Calculated properties

HSE06 hybrid DFT run on Sc2CuGa2 [P4/mbm], (100) surface, 9.7 Å film (remark: doubtful: it includes the strain energy of another functional's geometry) finished: surface energy γ = 1.6 J/m²